DFT results

Crystal & Space group & Theory & Result \\
\hline
CrLiMo$_{2}$O$_{8}$ & No. 3 & r2SCAN+U & atomic volume 10.7 Å3/atom \\
Cl$_{3}$Cs$_{2}$I$_{6}$Ta$_{3}$ & No. 148 & rev-vdW-DF2 & net magnetization 0.00 Bohr magnetons per atom \\
Na2PdS2 & Cmc21 & r2SCANh & net magnetization 0.00 Bohr magnetons per atom \\
EuBiO4 & Fddd & r2SCAN+rVV10 & theoretical density 8.99 g/cm3; formation energy with respect to competing phases 87 meV/atom; energy of cohesion 4.63 eV per atom; density of states at the Fermi level 0.02 per eV per atom \\
LaNi$_{9}$Si$_{4}$ & No. 140 & r²SCAN & ΔH$_{f}$ -0.58 eV per atom \\
C$_{4}$FeN$_{4}$Sr & No. 12 & r²SCAN & ΔH$_{f}$ -0.07 eV per atom \\
WRuB & Pmma & r²SCAN & ΔH$_{f}$ -0.23 eV per atom \\
LiO$_{4}$ScZr & No. 26 & DD-r2SCANH with spin-orbit coupling & difference between the lowest direct and fundamental band gaps (E$_{dir}$ − E$_{g}$) in DD-r2SCANH 0.00 eV \\
Cu$_{3}$O$_{4}$ & No. 227 & GGA-PBE & K$_{0}$ 161 GPa \\
Ba$_{2}$GaNbO$_{6}$ & No. 164 & r2SCANh & calculated band gap E$_{g}$ 4.42 eV \\
AlIn$_{2}$N$_{3}$ & No. 186 & r²SCAN & theoretical density 5.98 g/cm3; energy of cohesion 4.29 eV per atom \\
GeMgP$_{2}$ & No. 33 & r2SCAN+rVV10 & ΔH$_{f}$ -0.39 eV per atom \\
O$_{6}$Pb$_{2}$WZn & No. 62 & r2SCANh & atomic volume 13.2 Å3/atom \\
O$_{4}$Pd$_{3}$ & No. 223 & GGA-PBE & theoretical density 7.17 g/cm3; formation energy with respect to competing phases 58 meV/atom; energy of cohesion 3.73 eV per atom; density of states at the Fermi level 1.07 per eV per atom \\
BiCaTi & No. 129 & r²SCAN & ΔH$_{f}$ -0.60 eV per atom \\
Pt5C2O2Cl10 & P1 & r2SCAN+D4 & formation energy with respect to competing phases 97 meV/atom \\